Task: estimate the EAM (force field) result for ordered W0.6Mo0.4 in Fmmm.
Answer: mean atomic volume 16 Å³ per atom

Task: estimate the PBE+D3(BJ) result for a nanosheet of InGaSSe in P3m1 (2-layer-thick film).
Answer: nearest-neighbor distance averaged over all atoms 2.513 Å, thickness t measured between outermost atomic centres 13.07 Å and average layer-to-layer distance 8.030 Å

Q: What does PET-OMat-S (machine-learned potential) give for Pb5S4Te in I4/m (remark: without LO-TO splitting)?
A: The highest Γ-point phonon frequency is 198 cm^-1.

Task: estimate the PBE+D3(BJ) result for a nanosheet of As2SSe2 in Cm (2-layer-thick film) (remark: doubtful).
Answer: E_vac − E_CBM 4.3 eV

Task: estimate the GGA-PBE result for MgZnHf2O6 in R3.
Answer: polycrystalline transverse sound velocity 3.300 km/s and Debye temperature from elastic constants 482.0 K

Q: What does r²SCAN give for the (010) surface of W2MoGe2Si4 in C2/m (9.1 Å film)?
A: The surface formation energy is 2.2 J m-2.

Q: What does GGA-PBE give for the (010) surface of Mg2ZnO3 in C2/m (4.5 Å film)?
A: The E_vac − E_CBM is 4.0 eV.

Q: What does GGA-PBE give for a nanosheet of MoSeTe in P-3m1 (3-layer-thick film) (remark: doubtful)?
A: The E_vac − E_CBM is 4.4 eV.

Task: estimate the HSE result for the (11-20) surface of Ag2LiCl2Br in P3m1 (5.8 Å thick film).
Answer: calculated E_g 3.2 eV

Task: estimate the r²SCAN result for the (110) surface of Li4NH in I41/a (6.8 Å film).
Answer: surface formation energy 0.9 J m-2

Task: estimate the vdW-DF2 result for Ta_{Mo} in Nb2WMoS8 in Pmm2 (1 out of 4) (remark: doubtful: it includes the strain energy of another functional's geometry).
Answer: substitution energy E_sub -0.8 eV

Q: What does SevenNet-0 (machine-learned potential) give for B_{Si} in TiSiO4 (titanium orthosilicate) in Cmmm (1 out of 4)?
A: The substitution energy E_sub is 3.5 eV.